Computed values

compound; case; method; remark; energy change on dissociation at 0 K [eV]
gas-phase dissociation i-C3F7OCH3⁻ (in loosely held pieces) → i-C3F7⁻ + OCH3; parent molecule: heptafluoroisopropyl methyl ether; ωB97M-V//ωB97X-D3(BJ); not checked against measurements; 1.97
gas-phase dissociation SiF(OMe)⁻ → SiF + OCH3⁻; -; ωB97M-V//ωB97X-D3(BJ); "not checked against measurements; the ion is at best metastable"; 3.41
gas-phase unimolecular decomposition of the Si₂H₆ cation to Si₂H₅ + H⁺; -; ωB97M-V//ωB97X-D3(BJ); not checked against measurements; 7.66
gas-phase dissociation AlMePh⁺ → AlPh⁺ + CH3; -; ωB97M-V//ωB97X-D3(BJ); not checked against measurements; 3.41
unimolecular decomposition TaF₂(OH)⁻ → F + TaF(OH)⁻ in vacuum; -; ωB97M-V//ωB97X-D3(BJ); "not checked against measurements; a ground state's spin is unsure"; 6.06
gas-phase dissociation CF2=C=CF2⁺ → C3F3 + F⁺; parent molecule: tetrafluoroallene; ωB97M-V//ωB97X-D3(BJ); not checked against measurements; 12.49
PO⁺ formation from gaseous POI⁺ by neutral loss of I; -; ωB97M-V//ωB97X-D3(BJ); not checked against measurements; 1.00
gas-phase unimolecular decomposition of the AsHBr₂ cation to AsHBr + Br⁺; -; ωB97M-V//ωB97X-D3(BJ); not checked against measurements; 4.54
fragmentation of gas-phase NiCl₂(PH₃)⁺ to PH₃⁺ and neutral NiCl₂; -; ωB97M-V//ωB97X-D3(BJ); not checked against measurements; 1.34
gas-phase unimolecular decomposition of the TaO₂(OH) cation to TaO(OH) + O⁺; -; ωB97M-V//ωB97X-D3(BJ); "not checked against measurements; spin-contaminated"; 10.39
gas-phase unimolecular decomposition of the ClCN cation to CN + Cl⁺; parent molecule: cyanogen chloride; ωB97M-V//ωB97X-D3(BJ); "not checked against measurements; unsure, as CCSD(T) disagrees"; 5.52
gas-phase dissociation thd⁺ (rearranged) → (CH3)3CC(O)CHCO + tBu⁺; parent molecule: the neutral radical of the 2,2,6,6-tetramethyl-3,5-heptanedionato ligand; ωB97M-V//ωB97X-D3(BJ); not checked against measurements; 1.44
dissociation of SbS₂⁻ into SbS and S⁻ in the gas phase; -; ωB97M-V//ωB97X-D3(BJ); not checked against measurements; 3.70
gas-phase dissociation MoOCl(NEt2)⁻ → MoOCl + NEt2⁻; -; ωB97M-V//ωB97X-D3(BJ); not checked against measurements; 4.08
the gas-phase dissociation GaO2⁺ → GaO + O⁺; -; ωB97M-V//ωB97X-D3(BJ); "not checked against measurements; a ground state's spin is unsure"; 6.45
the gas-phase dissociation TaH2F3⁺ (rearranged) → TaHF3⁺ + H; -; ωB97M-V//ωB97X-D3(BJ); not checked against measurements; 1.46